Computed values

Crystal; Space group; System; Method; Remark; Nuclear quadrupole coupling constant (NQCC) of gallium-69 [MHz]; Local spin population from Voronoi analysis [electrons]
wurtzite gallium mononitride; P6_3mc; point defect N_Ga, charge -2, spin 1, about C1 symmetry, nucleus: Ga with 4 N at 1.93 to 1.96 Å, 5.55 Å from the atom with the most spin; DD-PBE0 on HSE06 geometries; "the state is in doubt; the ground state is unsure"; -4.73; 0.003